Calculated properties

r2SCAN+rVV10 predicts that orthorhombic MnCuBi2Se5 (Cmc2_1) has a magnetic polarization J of 0.22 T and a P(E_F) of 98 %.
DFT (r2SCAN) predicts that rhombohedral CaSc3B4O12 (R32) has a magnetic polarization J of 0.053 T and a P(E_F) of -98 %.
DFT (r2SCAN) predicts that TaMnGaC (P-3m1) has a magnetic polarization J of 0.55 T and a P(E_F) of -36 %.
r2SCAN+U+rVV10 predicts that rhombohedral MnCdCl4 (R-3m) has a magnetic polarization J of 0.41 T.
DFT (r2SCAN) predicts that triclinic Pt2Pd3Rh2 (P-1) has a magnetic polarization J of 0.51 T and a P(E_F) of -12 %.
DFT (r2SCAN) gives Zr11Ir4Zn9 (Cmmm) a magnetic polarization J of 0.059 T and a P(E_F) of -5 %.
DFT (r2SCAN) gives BaCa2MgCu (P4/mmm) a magnetic polarization J of 0.037 T and a P(E_F) of -28 %.
DFT (r2SCAN) gives tetragonal AlTiSc2 (P4/mmm) a magnetic polarization J of 0.36 T and a P(E_F) of 15 %.
DFT (r2SCAN) predicts that tetragonal CuNi (I4_1/amd) has a magnetic polarization J of 0.26 T and a P(E_F) of -69 %.
r2SCAN+rVV10 predicts that monoclinic Ce2TlNaTe4 (P2/m) has a magnetic polarization J of 0.082 T.
DFT (r2SCAN) predicts that NaNiUSe3 (Cmcm) has a magnetic polarization J of 0.082 T and a P(E_F) of 100 %.
DFT (r2SCAN) gives tetragonal In3Rh4Mn (P4/mmm) a magnetic polarization J of 0.43 T and a P(E_F) of 1 %.
DFT (r2SCAN) gives FeNi6Ag (P4/mmm) a magnetic polarization J of 0.88 T and a P(E_F) of -61 %.
r2SCAN+rVV10 gives K3GdBr6 (C2) a magnetic polarization J of 0.21 T.
r2SCAN+U+rVV10 predicts that orthorhombic V16CrO41 (Pmm2) has a magnetic polarization J of 0.066 T.
DFT (r2SCAN) gives cubic GaMn5S8 (F-43m) a magnetic polarization J of 0.53 T and a P(E_F) of 99 %.